## bare (001) surface of C54-TiSi₂, surface Ti atom (bonded to 8 Si, and to F of the adsorbate; 0.1 Å above the adsorbate-free surface's top heavy atom) beside intact adsorbed WF6, adsorption density 0.64 nm⁻²
PBEsol ΔSCF on r2SCAN+rVV10 geometries results
remark: its lab check passed, but had no case like this; the thin slab distorts; the surface is metastable, as it has a lower form; its calibration, in a metal, may not carry over; at best metastable, as a reacted form is lower
Fermi-referenced Ti 2p3/2 XPS binding energy calibrated to a single measured peak: 454.22 eV

## bare, unpassivated (100) TiN, surface Ti atom (bonded to 5 N, and to N of the adsorbate; level with the adsorbate-free surface's top heavy atom; one of 2 alike) beside the adsorbed product of the step HfCp(NMe2)3 → Hf(C5H5)(NMe2)2* + NMe2*, adsorption density 0.86 nm⁻²
PBEsol ΔSCF on r2SCAN+rVV10 geometries results
remark: its lab check passed, but had no case like this; the program warned about the relaxation's electronic state; its calibration, in a metal, may not carry over; the product may have lower forms
Fermi-referenced Ti 2p3/2 XPS binding energy calibrated to a single measured peak: 454.73 eV

## amorphous HfO2 between TiN(001) electrodes with 5.2 more O per nm², Ti atom (bonded to 1 H at 1.78 Å and 6 N at 2.05 to 2.18 Å; bonded to the added H; 2.2 Å into the electrode from the electrode's outer plane) at interstitial H (3.2 Å into the electrode from the electrode's outer plane) in a stack
r2SCAN ΔSCF results
remark: atoms' shifts narrowly missed their lab check; one small model of the interface; the stack has a lower, rebuilt form
XPS binding energy of Ti 2p3/2 with respect to the Fermi level, calibrated to a single experimental line: 455.14 eV
Ti 2p core-level shift relative to the mean binding energy inside the defect-free electrode: 0.08 eV

## bare, unpassivated (101) surface of the anatase polymorph of TiO₂, surface Ti atom (bonded to 5 O, and to Cl of the adsorbate; 0.6 Å below the adsorbate-free surface's top heavy atom) beside the adsorbed product of the step MoO2Cl2 → MoO2Cl* + Cl*, adsorption density 0.86 nm⁻²
r2SCAN ΔSCF on r2SCAN+rVV10 geometries results
remark: its lab check passed, but had no case like this; its calibration, in a metal, may not carry over; the product may have lower forms; less sure for a transition metal in a compound
Ti 2p3/2 binding energy (referenced to the vacuum level of the adsorbate-free surface, calibrated to one measured line): 463.50 eV